* monoclinic Cu2ZnSiS2Te2 in C2, #5, -1.5% biaxial strain in the (001) plane: DD-r2SCANH theoretical smallest direct gap 1.831 eV
* cubic zinc monoxide (ZnO) in F-43m, #216, +2.25% shear strain between [001] and [110]: HSE12 theoretical smallest direct gap 2.851 eV [experiment: unstrained ZnO (zinc blende, F-43m): band gap 3.27 eV]
* GaAlBP3 in P3m1, at 8 GPa: r2SCAN theoretical smallest direct gap 1.594 eV
* tetragonal NaIn3P2Se2 in P-4m2, #115: r2SCAN theoretical smallest direct gap 1.175 eV
* rhombohedral H3OBr in R3m, #160: HSE06+D3 theoretical smallest direct gap 5.742 eV
* trigonal LiCu3SSe in P3m1, #156: PBEsol theoretical smallest direct gap 0.763 eV
* monoclinic Li2PbBr4 in C2/m, #12: TM (remark: doubtful: it relaxed to a cell whose proportions differ from the given one's by over 8%) theoretical smallest direct gap 3.020 eV
* rhombohedral LiLu2NbO6 in R3, #146: HSE03+SOC theoretical smallest direct gap 5.345 eV
* B4PAs2Sb in R3m: r2SCANh theoretical smallest direct gap 2.444 eV
* tetragonal CsBeAs in P4/nmm, #129: r2SCAN theoretical smallest direct gap 1.004 eV
* trigonal KNaCu2Se2 in P-3m1, #164, -3% biaxial strain in the (0001) plane: HSE06 theoretical smallest direct gap 1.211 eV, energy relative to the unstrained cell 19.47 meV/atom, mean in-plane stress, positive in tension -4.960 GPa
* monoclinic sodium bisulfide (NaHS) in P2_1/m, #11: HSE06 theoretical smallest direct gap 4.384 eV